Calculated properties

| compound | symmetry | functional | volume [Å³ per atom] |
|---|---|---|---|
| LaRh2Al2 | P4/nmm, #129 | r2SCAN meta-GGA | 18.9 |
| K2PmYO4 | P2/m, #10 | r2SCAN meta-GGA | 16.7 |